Task: estimate the DFT-r2SCAN result for a Ga atom (with a share of the trapped electrons; neighbours O at 1.88, 1.91 and 1.94 Å; nearest metal Ga at 2.50 Å; 1.63 Å from the defect) at an O vacancy (charge 0; the missing O was bonded to 3 Ga; nearest metals Ga at 1.5 Å, Ga at 1.6 Å, Ga at 2.1 Å, Ga at 3.2 Å and Ga at 3.4 Å) in a-Ga<sub>2</sub>O<sub>3</sub> (remark: a learned potential made the glass).
Answer: additional s electron count in the atom's sphere compared with its defect-free value 0.07

Q: What does DFT-r2SCAN give for a nitrogen atom occupying an oxygen lattice site in hafnon (HfSiO<sub>4</sub>) (net magnetization 1 μB (q = 0), 0 μB (q = -1)) (remark: such values missed their lab check)?
A: The emission linewidth at 0 K for electron capture by the 0 charge state is 0.56 eV.

Q: What does r2SCAN molecular dynamics give for the recoil ejection of HfCl from the surface of hydroxylated m-HfO<sub>2</sub> (-111) with 2.3/nm² terminal OH and 2.3/nm² bridging OH, subsequently modified by replacing OH with Cl (3.1/nm²) (E<sub>kick</sub> = 24.47 eV away from the surface along its normal, on HfCl as a whole incl. bridging ligands, single run, 6 Hf-O, 1 Hf-Cl and 1 Cl-Hf anchoring bonds, Hf 2.51 Å below the topmost atom, 1.31 nm² cell, 0 K, fragment tracked as kicked atoms with attached ligands, dissociated ones removed)?
A: The elevation gain of the departing fragment at 11.8 fs is 0.55 Å, the elevation gain of the departing fragment at 22.3 fs is 1.00 Å, the elevation gain of the departing fragment at 35.8 fs is 1.55 Å, the elevation gain of the departing fragment at 47.8 fs is 2.01 Å, the elevation gain of the departing fragment at 62.8 fs is 2.53 Å and the elevation gain of the departing fragment at 77.8 fs is 3.02 Å.

Q: What does r2SCAN+rVV10 give for a C atom (bonded to H and 2 C; C-C 1.36 to 1.49 Å) of intact adsorbed aniline on clean Si(111)(2×2), adatom–rest-atom model (adsorbed at an areal density of 0.65/nm²) (remark: the real surface's full reconstruction is left out)?
A: The length of the C–H bond is 1.09 Å and the z coordinate relative to the highest non-hydrogen atom of the slab without adsorbate is 1.4 Å.

Task: estimate the HSE06 on r2SCAN+rVV10 geometries result for wurtzite GaN with Zn on 37.5% of the cation sites and Mo on 12.5% of the cation sites (stress-free, one quasi-random Ga24Zn18Mo6N48 cell, uniform polarization reversal through the layered hexagonal structure) (remark: a structure wasn't relaxed in its final electronic state; a structure has almost no gap, so the k-mesh may be too coarse; an electronic state is unsure).
Answer: theoretical E<sub>g</sub> (at the transition state) 0.6 eV

Q: What does HSE06 ΔSCF on r2SCAN+rVV10 geometries give for a Cl atom (in Cl2Sn; bonded to Sn; one of 2 alike) of the adsorbed product of the step O-H* + O-SnCl3* → (O)2SnCl2* + HCl (earlier: SnCl4 binds at O-H and loses Cl as HCl) on amorphous SiO2 with 4.1 OH per nm² (coverage 0.69 per nm²) (remark: not checked against measurements; one small patch, and a learned potential made the glass; the surface is metastable, as it has a lower form; the product may have lower forms)?
A: The Cl 2p3/2 core-electron binding energy shift (ΔCEBE) relative to Cl bound to Sn in an isolated SnCl<sub>4</sub> molecule is -0.59 eV.

Q: What does transition-state theory on PBEsol with r2SCAN+rVV10's prefactor give for a single Cr adatom on monolayer 1T-PtS2 (remark: the same calculation in r2SCAN+rVV10 missed its lab check on barriers; a closer site of lower spin may have been missed)?
A: The site-to-site jump frequency per path along the easiest direction at 25 °C is 1.1e+08 s⁻¹, the site-to-site jump frequency per path along the easiest direction at 100 °C is 8.8e+08 s⁻¹, the site-to-site jump frequency per path along the easiest direction at 250 °C is 9.2e+09 s⁻¹ and the site-to-site jump frequency per path along the easiest direction at 400 °C is 3.4e+10 s⁻¹.

Q: What does LAK with a full core hole on r2SCAN geometries give for a random O atom in a-GaZnO (Ga:Zn = 1:1) (no defects) (remark: such values missed their lab check; a learned potential made the glass)?
A: The ⟨E<sub>onset</sub>⟩ of the O K edge (mean of 5 sites coordinated to 3 Ga, σ<sub>abs</sub> = 0.25 Mb, broadening 1 eV, aligned to exp. ZnO peak) is 532.72 eV, the mean O K-edge onset energy of the 12 sites coordinated by 1 Ga and 2 Zn (at a cross section of 0.25 Mb, 1 eV broadening, aligned to the experimental ZnO peak) is 532.11 eV, the mean O K-edge onset energy of the 12 sites coordinated by 1 Ga and 3 Zn (at a cross section of 0.25 Mb, 1 eV broadening, aligned to the experimental ZnO peak) is 532.35 eV, the center of gravity of the O K-edge absorption from 528 to 548 eV (mean of 64 sites, 1 eV broadening, energy scale calibrated to the measured ZnO peak) is 538.66 eV, the centroid energy E<sub>c</sub> of the O K-edge X-ray absorption spectrum (integration window 528–548 eV, 1 eV broadening, measured ZnO peak as energy calibrant, smallest value for 64 sites) is 538.15 eV and the O K-edge absorption centroid (528–548 eV, 1 eV broadening, calibrated to the measured ZnO peak, maximum over 64 sites) is 539.24 eV.